At the rev-vdW-DF2//r2SCAN+rVV10 level, an inhibitor layer of CF3C2H4SH (bound by CF3C2H4SH → C3H4SF3* + ½ H2) on Mo(110) (clean surface) (supercell area of 1.54 nm²) (remark: r2SCAN+rVV10 missed its lab check on layers' densities and losses; its electronic state is in doubt) shows a stepwise reaction energy per added molecule for a coverage increase from 0 to 0.7 molecules/nm² of -2.61 eV, a stepwise reaction energy per added molecule for a coverage increase from 0.7 to 1.3 molecules/nm² of -2.71 eV, a stepwise reaction energy per added molecule for a coverage increase from 1.3 to 2 molecules/nm² of -2.66 eV, a stepwise reaction energy per added molecule for a coverage increase from 2 to 2.6 molecules/nm² of -2.65 eV, a stepwise reaction energy per added molecule for a coverage increase from 2.6 to 3.3 molecules/nm² of -2.62 eV and a stepwise reaction energy per added molecule for a coverage increase from 3.3 to 3.9 molecules/nm² of -2.64 eV. According to r2SCAN+rVV10, trimethylaluminium adsorbed on W(110) (clean surface) (supercell area of 1.13 nm²) has an energy change on adsorption of the intact molecule (negative if bound) of -2.26 eV. According to r2SCAN ΔSCF on HSE06 geometries, an Al atom (bonded to 5 O at 1.75 to 1.96 Å; 5.5 Å into the amorphous Al2O3 from the interface) in a stack of Al<sub>2</sub>O<sub>3</sub> on GaAs(001) (Ga-term.) (remark: atoms' shifts narrowly missed their lab check; one small model of the interface; the frozen core made Al's shifts 12% off in test molecules) has a ΔBE(Al 2p) vs. the amorphous Al<sub>2</sub>O<sub>3</sub> interior mean of -0.48 eV. According to LAK on r2SCAN geometries, an O atom (bonded to 2 In, 1 Ga and 1 Zn; 3.44 Å from the defect) at an O vacancy holding one H (charge +1; as H on metal; the missing O was bonded to 2 Ga and 1 Zn; nearest metals Ga at 1.9 Å, Zn at 2.4 Å, Ga at 2.9 Å, Ga at 3.0 Å and In at 3.5 Å) in amorphous InGaZnO4 (remark: such values missed their lab check; a learned potential made the glass) has a nuclear quadrupole coupling constant C_Q of ¹⁷O of 3.09 MHz. According to r2SCAN+rVV10, one Sn atom on free-standing monolayer 1H-MoS2 with one Mo vacancy (remark: this method missed its lab check) has a binding energy at the most stable site, relative to the free atom (positive = bound) of 5.73 eV, a relative energy of the permeation transition state (reference: isolated atom) of -3.68 eV, an energy of the Sn atom at its global minimum site, bulk Sn as reference of -2.34 eV, an E<sub>f</sub> of the penetration transition state (μ_Sn = bulk Sn) of -0.29 eV, an energy relative to an adatom on the pristine sheet at its deepest site of -4.54 eV and an energy of the penetration transition state referenced to the adatom on the pristine sheet of -2.50 eV. According to ωB97M-V without VV10//ωB97X-D3(BJ), gaseous BMe(NH3) (name: ammine(methyl)boron) has a net dipole moment of 5.38 D. According to LAK ΔSCF on r2SCAN geometries, an O atom (bonded to 1 Ti at 1.95 Å and 2 Hf at 2.13 to 2.17 Å; 1.6 Å from the defect's centre; 1.9 Å into the monoclinic HfO2(010) from the electrode's outer plane) at an O vacancy (2.1 Å into the monoclinic HfO2(010) from the electrode's outer plane) in a stack of MIM structure with a monoclinic HfO<sub>2</sub>(010) dielectric, TiN(001) electrodes and 7.5 × 10¹⁴ cm⁻² of excess O (remark: atoms' shifts narrowly missed their lab check; one small model of the interface; includes a wider rearrangement of the stack; the shift's zero is unsure by a few tenths of an eV) has an O 1s core-level binding-energy shift ΔE<sub>B</sub> from the mean peak position 3 to 5.5 Å from the metal in monoclinic HfO<sub>2</sub>(010) with the defect absent of -0.05 eV. According to B2GP-PLYP-D3(BJ)//ωB97X-D3(BJ), gaseous IrOBr (name: bromooxoiridium) (remark: not checked against measurements; spin-contaminated) has an adiabatic IP of 9.92 eV. According to PBEsol, Rh self-diffusion along the Σ5 (001) twist grain boundary in fcc Rh (remark: the same calculation in r2SCAN missed its lab check; may depend on the cell's width) has a formation energy E<sub>f</sub> of the Rh self-interstitial defect of 1.78 eV. At the a collision-limit estimate on r2SCAN-D4//PBE0-D3(BJ) level, the gas-phase reaction [Al(iBu)3]2 → 2 Al(iBu)3 (remark: not checked against measurements) shows an upper limit of log10 k∞ (k∞ in s⁻¹) at 200 °C of 12.8. According to r2SCAN + dilute-defect thermodynamics, ZrSi in Cmcm, #63 (Si-rich by 0.2 at.%) (remark: this method missed its lab check on diffusion in compounds) has an apparent activation energy for a-axis diffusion by the Si vacancy mechanism at 300 °C, vacancy formation plus migration of 7.82 eV, an apparent a-axis diffusion activation energy at 300 °C, Zr antisite–vacancy complex mechanism, formation plus migration of 14.72 eV, an effective E<sub>a</sub> of diffusion by the divacancy mechanism at 300 °C, a direction, sum of formation and migration energies of 5.95 eV and an E<sub>a</sub>,eff(Si_i, ∥a, 300 °C), formation plus migration of 4.57 eV. At the LAK on r2SCAN geometries level, a Ga atom (neighbours O at 1.85, 1.87, 1.93 and 1.96 Å; nearest metal Ga at 2.85 Å; 2.28 Å from the defect) at an O vacancy holding one H (charge 0; as H on metal; the missing O was bonded to 3 Ga; nearest metals Ga at 1.7 Å, Ga at 2.2 Å, Ga at 2.3 Å, Zn at 3.2 Å and Ga at 3.5 Å) in non-crystalline Ga-Zn oxide of metal composition Ga:Zn = 5:1 (remark: not checked against measurements; a learned potential made the glass; the isotropic part lacks core polarization; this form is never the stable one in HSE06) shows an A<sub>iso</sub>(⁶⁹Ga) of 274 MHz, a principal value of A(⁶⁹Ga) with the smallest magnitude of 250 MHz, a principal ⁶⁹Ga HFCC (middle in magnitude) of 252 MHz and a largest-magnitude ⁶⁹Ga A-tensor principal component of 321 MHz. According to transition-state theory on r2SCAN+rVV10, the reaction Ru(tmm)(CO)3 → Ru(tmm)(CO)2* + CO* (Ru(tmm)(CO)3 = tricarbonyl(trimethylenemethane)ruthenium) at a full inhibitor layer of acetylacetone (enol) (bound by Hacac → C5H7O2* + ½ H2; 2.4 per nm²) on Pt(111) (clean surface) (1.67 nm² surface unit cell, gas-phase pressure of 10 Pa) (remark: not checked against measurements; a higher saddle may lie on the way; from a constrained structure, not a true saddle; with estimated vibrations) has a log10 of the first-order pre-exponential factor for reaction of the adsorbed species in s⁻¹ at 250 °C of 11.8 and a log10 of the rate constant from the adsorbed state in s⁻¹ at 250 °C of -12.8. At the DD-r2SCAN level, Sc on Si's site in α-quartz SiO2 in P3221 (net spin 2 μB at charge +1 and 1 μB at charge 0, in a metastable form at charge +1) (remark: the same atoms are lower as another defect; such barriers missed their lab check, and real ones can be far lower) shows an activation barrier for capture of a hole at charge 0, Marcus model of 0.04 eV. According to r2SCAN, substitutional nitrogen adjacent to substitutional carbon in Si (charge -1, C3v symmetry, atom: the defect's C, with 3 Si as neighbours) has an Einstein frequency along the stiffest axis (all other atoms fixed) of 719 cm^-1, a second-highest vibrational wavenumber from the single-atom partial Hessian (all other atoms frozen) of 710 cm^-1 and a ν̃_E (softest axis, all other atoms fixed) of 333 cm^-1. According to PBEsol, Co substituting for Al at the Σ5 (210)[001] symmetric tilt grain boundary in L12 Al3Sc (one solute atom per 1.12 nm²) (remark: not checked against measurements) has a lowest segregation energy, referenced to a substitutional site in bulk Al<sub>3</sub>Sc (negative values favour segregation) of -1.07 eV. According to r2SCAN, interstitial Ta in monoclinic HfO2 in P21/c (net spin 0 μB at charge +1 and 1 μB at charge 0) (remark: the host also self-traps holes; such energies were too low in their lab check) has a vertical PL energy, valence band hole captured by the defect at q = 0 of 3.04 eV. According to r2SCAN on r2SCAN+rVV10 geometries, one H2 molecule in Ga<sub>2</sub>O<sub>3</sub> glass (at the minimum-energy site of one simulation cell, centre 2.41 Å from the closest atom of the guest-free glass, closest contact H···O = 2.16 Å) (remark: not checked against measurements; a learned potential made the glass; for the intact gas, which may also react with the glass) has an energy of solution from the gas phase (negative if energetically favourable) of 0.19 eV. According to PBE0-D3(BJ)//ωB97X-D3(BJ), gas-phase dissociative attachment (e + Ga(NH<sub>2</sub>)<sub>3</sub> → NH<sub>2</sub> + Ga(NH<sub>2</sub>)<sub>2</sub>⁻) (remark: not checked against measurements) has a thermochemical reaction threshold ΔE(0 K) of 2.33 eV. According to PBEsol on r2SCAN+rVV10 geometries, a slab model of the orthorhombic Pca21 HfO<sub>2</sub> (001) surface (free-standing, 6 cation layers) (polar axis c, 1×2 cell, with 2 × (OH⁻ added on the positive face and H⁺ added on the negative face), doped with 1 La for Hf and 1 interstitial H per 52 Å² cell, dopants in the outermost cation layer at the polarization's negative face) (remark: not checked against measurements; sensitive to the arrangement of H) has a doping-induced shift of the vacuum level at the positive polar face relative to that at the negative polar face of 0.45 eV. At the r2SCAN ΔSCF on r2SCAN+rVV10 geometries level, a C atom (bonded to 3 H and S) of gaseous methanesulfonic acid (MeSO3H) (isolated, in vacuum) shows a C 1s XPS binding energy on the vacuum scale with single-line experimental calibration of 292.13 eV, a ΔE<sub>B</sub>(C 1s) relative to C bound to 4 H in CH<sub>4</sub>(g) of 1.29 eV, a ΔBE_initial(C 1s) vs. C bonded to 4 H in CH<sub>4</sub>(g) of 1.95 eV and a final-state term of ΔBE(C 1s) vs. gas-phase CH<sub>4</sub> (reference C bonded to 4 H) of -0.66 eV. According to ωB97M-V//ωB97X-D3(BJ), gaseous IrO2(OH)⁻ (anion of: hydroxodioxoiridium) has a spin degeneracy of the electronic ground state of 2. At the rev-vdW-DF2 level, EtOH adsorbed on bare θ-TaN(0001), ending in Ta (molecular adsorbate, areal density 1.12 nm⁻²) (remark: the same calculation in r2SCAN+rVV10 missed its lab check; the surface is metastable, as it has a lower form; at best metastable, as a reacted form is lower in r2SCAN+rVV10) shows a ΔE<sub>ads</sub> (negative means binding) of -1.05 eV. At the r2SCAN + T-matrix and Boltzmann transport level, a vacancy on As's site in cubic BAs (charge state +1, free-carrier scattering neglected) (remark: this method missed its lab check on dopants that give free carriers; a lower structure may have been missed; this charge state may not be the stable one) shows a lattice thermal conductivity at room temperature for a defect concentration of 1 × 10¹⁷ cm⁻³ of 1400 W/(m·K), a lattice thermal conductivity at room temperature for a defect concentration of 1 × 10¹⁸ cm⁻³ of 1050 W/(m·K), a κ<sub>L</sub> at room temperature with 1 × 10¹⁹ defects/cm³ of 366 W/(m·K) and a lattice heat conductivity for 1 × 10²⁰ defects per cubic centimetre at room temperature of 98.1 W/(m·K).